Simulation summary

## rock-salt TiN (space group Fm-3m), Zr on Ti's site
PBEsol results
remark: not checked against measurements
relaxation volume: 5.6 Å3
formation energy sensitivity to equibiaxial tensile strain in the (001) plane, ∂E<sub>form</sub>/∂ε: -169 meV/%
dE_f/dε (uniaxial stress ∥ [100], tensile ε > 0): -70 meV/%

## o-HfO<sub>2</sub> (space group Pca2<sub>1</sub>), H–O complex (H<sub>i</sub>–O<sub>i</sub>), in its lowest form at each charge
r²SCAN results
remark: not checked against measurements
trace of the relaxation volume tensor for q = -3, E<sub>F</sub> at the VBM: 11.7 Å3
charge-state -3 relaxation volume, Fermi level pinned to the conduction band edge: 6.4 Å3
linear strain dependence of the formation energy under in-plane biaxial tension on (001), defect charge -3, Fermi level pinned at the valence band edge: -105 meV/%
dE_f/dε (uniaxial stress ∥ [100], tensile ε > 0, q = -3, E<sub>F</sub> = E<sub>VBM</sub>): 46 meV/%

## RuAl intermetallic (space group Pm-3m), interstitial F atom
r²SCAN results
relaxation volume V<sub>rel</sub> calculated with a supercell of 216 lattice sites: 15.1 Å3
nearest defect atom–Al distance: 1.89 Å
QTAIM charge of the F defect atom: -0.97 e

## beta-Ga<sub>2</sub>O<sub>3</sub>, C–N complex (C<sub>O</sub>–N<sub>O</sub>), in its lowest form at each charge
HSE06 results
remark: not checked against measurements
trace of the relaxation volume tensor for q = +3, E<sub>F</sub> at the VBM: 10.2 Å3
charge-state +3 relaxation volume, Fermi level pinned to the conduction band edge: 32.5 Å3
linear strain dependence of the formation energy under in-plane biaxial tension on (001), defect charge +3, Fermi level pinned at the valence band edge: -67 meV/%
dE_f/dε (uniaxial stress ∥ [100], tensile ε > 0, q = +3, E<sub>F</sub> = E<sub>VBM</sub>): 66 meV/%

## zinc-blende InP (space group F-43m), vacancy of P next to interstitial H, in its lowest form at each charge
r²SCAN results
trace of the relaxation volume tensor for q = +2, E<sub>F</sub> at the VBM: 12.4 Å3
charge-state +2 relaxation volume, Fermi level pinned to the conduction band edge: 39.8 Å3
linear strain dependence of the formation energy under in-plane biaxial tension on (001), defect charge +2, Fermi level pinned at the valence band edge: -48 meV/%
dE_f/dε for uniaxial stress ∥ [110] (ε > 0 in tension, q = +2, E<sub>F</sub> = E<sub>VBM</sub>, min. over orientations): -28 meV/%
max. dE_f/dε over orientations (uniaxial stress ∥ [110], tensile ε > 0, q = +2, E<sub>F</sub> = E<sub>VBM</sub>): -20 meV/%

## Ni<sub>2</sub>Al<sub>3</sub> intermetallic (space group P-3m1), off-center substitutional N at the Al site, the 1a Al site
r²SCAN results
relaxation volume V<sub>rel</sub> calculated with a supercell of 180 lattice sites: -1.1 Å3
nearest defect atom–Ni distance: 1.84 Å
displacement of the N defect atom from its site center: 1.08 Å
QTAIM charge of the N defect atom: -1.35 e

## wurtzite ZnO (space group P6<sub>3</sub>mc), F–vacancy complex (F<sub>O</sub>–V<sub>Zn</sub>), in its lowest form at each charge
HSEsol results
remark: not checked against measurements
trace of the relaxation volume tensor for q = -1, E<sub>F</sub> at the VBM: 2.9 Å3
charge-state -1 relaxation volume, Fermi level pinned to the conduction band edge: 0.6 Å3
linear strain dependence of the formation energy under in-plane biaxial tension on (001), defect charge -1, Fermi level pinned at the valence band edge: -40 meV/%
dE_f/dε for uniaxial stress ∥ [100] (ε > 0 in tension, q = -1, E<sub>F</sub> = E<sub>VBM</sub>, min. over orientations): -14 meV/%
max. dE_f/dε over orientations (uniaxial stress ∥ [100], tensile ε > 0, q = -1, E<sub>F</sub> = E<sub>VBM</sub>): -5 meV/%

## 4H-SiC (space group P63mc), B on C's site next to interstitial F, in its lowest form at each charge
r²SCAN results
remark: not checked against measurements
trace of the relaxation volume tensor for q = +1, E<sub>F</sub> at the VBM: 13.8 Å3
charge-state +1 relaxation volume, Fermi level pinned to the conduction band edge: 14.2 Å3
linear strain dependence of the formation energy under in-plane biaxial tension on (001), defect charge +1, Fermi level pinned at the valence band edge: -227 meV/%
dE_f/dε for uniaxial stress ∥ [100] (ε > 0 in tension, q = +1, E<sub>F</sub> = E<sub>VBM</sub>, min. over orientations): -130 meV/%
max. dE_f/dε over orientations (uniaxial stress ∥ [100], tensile ε > 0, q = +1, E<sub>F</sub> = E<sub>VBM</sub>): -71 meV/%

## wurtzite GaN (space group P63mc), O on N's site next to interstitial H, in its lowest form at each charge
r²SCAN results
remark: the pair may not be bound; not checked against measurements
trace of the relaxation volume tensor for q = +2, E<sub>F</sub> at the VBM: 5.8 Å3
charge-state +2 relaxation volume, Fermi level pinned to the conduction band edge: 17.3 Å3
linear strain dependence of the formation energy under in-plane biaxial tension on (001), defect charge +2, Fermi level pinned at the valence band edge: -158 meV/%
dE_f/dε for uniaxial stress ∥ [100] (ε > 0 in tension, q = +2, E<sub>F</sub> = E<sub>VBM</sub>, min. over orientations): -85 meV/%
max. dE_f/dε over orientations (uniaxial stress ∥ [100], tensile ε > 0, q = +2, E<sub>F</sub> = E<sub>VBM</sub>): -34 meV/%

## zinc-blende Si<sub>0.5</sub>Ge<sub>0.5</sub> (space group F-43m), P–Sb complex (P<sub>Ge</sub>–Sb<sub>Si</sub>), an ordered alloy, in its lowest form at each charge
HSE06 results
remark: not checked against measurements
V<sub>rel</sub> (q = 0): 8.5 Å3
strain derivative of the formation energy in charge state 0 under tensile biaxial strain in the (001) plane: -59 meV/%
minimum ∂E<sub>form</sub>/∂ε over orientations, uniaxial tension along [110] with lateral relaxation, charge state 0: -64 meV/%
strain sensitivity of the defect formation energy under [110] uniaxial tensile stress, signed maximum over orientations (q = 0): 7 meV/%

## Mo (space group Im-3m), substitutional Mg impurity
PBEsol results
remark: this method missed its lab check
relaxation volume: 0.7 Å3
formation energy sensitivity to equibiaxial tensile strain in the (110) plane, ∂E<sub>form</sub>/∂ε: -13 meV/%
dE_f/dε (uniaxial stress ∥ [100], tensile ε > 0): -6 meV/%

## beta-Si3N4 (space group P63/m), interstitial Ag, in the lowest form on its migration path
r²SCAN results
remark: not checked against measurements
V<sub>rel</sub> (q = 0): 5.1 Å3

## diamond cubic Si (space group Fd-3m), As–N complex (As<sub>Si</sub>–N<sub>i</sub>), in its lowest form at each charge
r²SCAN results
V<sub>rel</sub> (q = 0): 10.5 Å3
biaxial strain coefficient of the defect formation energy ((001) plane, tensile positive), lowest value over all orientations, charge state 0: -111 meV/%
upper bound over defect orientations of the formation energy change per unit tensile biaxial strain in the (001) plane, defect charge 0: -18 meV/%
minimum ∂E<sub>form</sub>/∂ε over orientations, uniaxial tension along [110] with lateral relaxation, charge state 0: -97 meV/%
strain sensitivity of the defect formation energy under [110] uniaxial tensile stress, signed maximum over orientations (q = 0): 14 meV/%

## wurtzite AlN (space group P6<sub>3</sub>mc), B–Mg complex (B<sub>Al</sub>–Mg<sub>Al</sub>), in its lowest form at each charge
DD-r2SCAN results
remark: not checked against measurements
trace of the relaxation volume tensor for q = +1, E<sub>F</sub> at the VBM: 1.7 Å3
charge-state +1 relaxation volume, Fermi level pinned to the conduction band edge: 8.7 Å3
linear strain dependence of the formation energy under in-plane biaxial tension on (001), defect charge +1, Fermi level pinned at the valence band edge: -12 meV/%
dE_f/dε for uniaxial stress ∥ [100] (ε > 0 in tension, q = +1, E<sub>F</sub> = E<sub>VBM</sub>, min. over orientations): -36 meV/%
max. dE_f/dε over orientations (uniaxial stress ∥ [100], tensile ε > 0, q = +1, E<sub>F</sub> = E<sub>VBM</sub>): 59 meV/%

## indium gallium zinc oxide (InGaZnO<sub>4</sub>) (space group P2/m), Si–O complex (Si<sub>Ga</sub>–O<sub>i</sub>), with its cations ordered, in its lowest form at each charge
r²SCAN results
remark: not checked against measurements
trace of the relaxation volume tensor for q = +1, E<sub>F</sub> at the VBM: 5.8 Å3
charge-state +1 relaxation volume, Fermi level pinned to the conduction band edge: 9.0 Å3
linear strain dependence of the formation energy under in-plane biaxial tension on (001), defect charge +1, Fermi level pinned at the valence band edge: 71 meV/%
dE_f/dε (uniaxial stress ∥ [100], tensile ε > 0, q = +1, E<sub>F</sub> = E<sub>VBM</sub>): -18 meV/%

## hexagonal close-packed Ti, vacancy, in the lowest form on its migration path
RPBE results
remark: the same calculation in PBEsol missed its lab check
relaxation volume: -6.5 Å3